First-principles data

[r²SCAN] trinickel silicide (Ni3Si) (Pm-3m), He at a vacancy trap on the Si sublattice (remark: not checked against measurements): log10 of the vacancies per host atom needed to trap half of the He (100 °C) = -47.9, log10 of the vacancies per host atom needed to trap half of the He (400 °C) = -26.6, log10 of the vacancies per host atom needed to trap half of the He (800 °C) = -16.7
[PBEsol on rescaled r2SCAN geometries] zirconium disilicide (ZrSi2) (Cmcm), He at a vacancy trap on the Zr sublattice (remark: not checked against measurements): log10 of the vacancies per host atom needed to trap half of the He (100 °C) = -31.2, log10 of the vacancies per host atom needed to trap half of the He (400 °C) = -17.7, log10 of the vacancies per host atom needed to trap half of the He (800 °C) = -11.5
[r2SCAN+rVV10 on rescaled r2SCAN geometries] Ti2AlC (P6_3/mmc), He at a vacancy trap on the C sublattice (remark: not checked against measurements): log10 of the vacancies per host atom needed to trap half of the He (100 °C) = -2.8, log10 of the vacancies per host atom needed to trap half of the He (400 °C) = -1.7, log10 of the vacancies per host atom needed to trap half of the He (800 °C) = -1.2